First-principles data

| Compound | Space group | Method | Remark | ΔE_mix vs. P-31m AlSiO₃ and P-31m AlSiS₃ [meV atom⁻¹] |
|---|---|---|---|---|
| Al₂Si₂S₅O | #8 | DFT-LDA | - | 61.77 |
| Al₂Si₂S₃O₃ | #1 | r2SCAN+D4 | doubtful: the cell and its end members may not have kept one structure | 115.6 |